Simulation summary

B on Al's site next to C on N's site in wurtzite AlN (P63mc) (charge 0, spin 1/2, about C1 symmetry, nucleus: Al with 3 N at 1.87 to 1.88 Å and 1 C at 2.10 Å, 2.1 Å from the atom with the most spin) was studied in PBEsol on HSE06 geometries (remark: the isotropic part lacks core polarization), where its isotropic ²⁷Al HFCC equals 56.4 MHz and its ²⁷Al dipolar hyperfine coupling b (A∥ = a_iso + 2b) equals 15.2 MHz.